* rhombohedral Al2O3(0001) covered by Al(111): r2SCAN+rVV10 d_min (film–substrate) 2.01 angstrom, interface dipole potential 0.56 eV
* Co(0001)/single-layer WSSe (S side down): r2SCAN+rVV10 with HSE06 band edges (remark: this method failed a lab check: a barrier's change between two contacts, against spectra) Schottky barrier to the conduction band 0.576 eV, Schottky barrier to the valence band 1.354 eV
* film of YCrO3(100) on cubic CdSe(110): r2SCAN+rVV10 with HSE06 band edges hole barrier from the film into the substrate -0.92 eV, electron barrier from the substrate into the film 2.12 eV
* SrCN2(01-12) covered by Cs(110): r2SCAN+rVV10 d_min (film–substrate) 3.14 angstrom, interface dipole potential 0.76 eV
* B4C(010) covered by Hf(10-11): r2SCAN+rVV10 (remark: this method failed a lab check: work of separation) work of separation per unit area 5.23 J m-2
* CdAs2O6(10-11) covered by Sm(0001): r2SCAN+rVV10 d_min (film–substrate) 2.15 angstrom, interface dipole potential -1.59 eV
* P63/mmc Ru(10-11) on Cmcm ZrSi2(010): r2SCAN+rVV10 work of separation per unit area 5.84 J m-2, d_min (film–substrate) 2.34 angstrom, CPD -0.41 eV
* Cm B4C(010) on Pnma SnSe(100): r2SCAN+rVV10 with HSE06 band edges hole barrier from the film into the substrate -0.91 eV, electron barrier from the substrate into the film 1.89 eV
* NbCo2/c-BN(001): r2SCAN with HSE06 band edges (remark: this method failed its lab check) Schottky barrier to the conduction band 3.56 eV, Schottky barrier to the valence band 2.22 eV
* Mg3P2(100) covered by ZrSi(010): r2SCAN+rVV10 (remark: this method failed a lab check: work of separation) work of separation per unit area 1.28 J m-2
* film of HfS2(0001) on CdCN2(11-20): r2SCAN+rVV10 with HSE06 band edges hole barrier from the film into the substrate -0.98 eV, electron barrier from the substrate into the film -2.73 eV
* V3Pt/Ge(111): r2SCAN with HSE06 band edges (remark: this method failed its lab check) Schottky barrier to the conduction band 0.41 eV, Schottky barrier to the valence band 0.24 eV
* amorphous P0.6Ti0.4O2.3 on GaN: r2SCAN with hybrid band edges (remark: a learned potential made the glass; this method failed a lab check: barrier for electrons) conduction-band offset ΔE_c (barrier for electrons) 1.825 eV
* film of CdTe(110) on PtO2(110): r2SCAN+rVV10 with HSE06 band edges hole barrier from the film into the substrate 0.83 eV, electron barrier from the substrate into the film 0.01 eV
* Sb2S3(101) covered by CuAlS2(110): r2SCAN+rVV10 work of separation per unit area 0.66 J m-2, d_min (film–substrate) 2.24 angstrom, interface dipole potential 0.49 eV
* Sb2S3(101) covered by Ta2Ni(101): r2SCAN+rVV10 d_min (film–substrate) 2.25 angstrom, interface dipole potential -0.79 eV
* InPS4(100) covered by WN(10-10): r2SCAN+rVV10 (remark: this method failed a lab check: work of separation) work of separation per unit area 0.23 J m-2
* Ti0.3Si0.7O2/InP interface: r2SCAN meta-GGA (remark: a learned potential made the glass; this method failed its lab check) insulator mass density ρ 2.359 g/cm³, high-frequency dielectric constant of the insulator 2.533
* ZnSnAs2(100) covered by cubic CdSe(100), fit 3: r2SCAN+rVV10 closest approach of atoms across the junction 2.46 angstrom
* P63/mmc Ta3AlC2(0001) on Fm-3m ZrO2(111): r2SCAN+rVV10 with HSE06 band edges (remark: this method failed a lab check: a barrier's change between two metals on one substrate) Schottky barrier to the conduction band 0.89 eV, Schottky barrier to the valence band 4.10 eV
* Cu/Ga2AsSb(110): r2SCAN meta-GGA interface energy 0.96 J m-2
* Pbcn Mo2C(010) on R3m InGaZnO4(11-20): r2SCAN+rVV10 with HSE06 band edges (remark: this method failed a lab check: a barrier's change between two metals on one substrate) Schottky barrier to the conduction band -0.19 eV, Schottky barrier to the valence band 3.17 eV
* Fm-3m Au(100) on Pnma CaZrO3(010): r2SCAN+rVV10 (remark: this method failed a lab check: work of separation) work of separation per unit area 1.09 J m-2
* TaMoN/AlP(001): r2SCAN meta-GGA interface energy 0.46 J m-2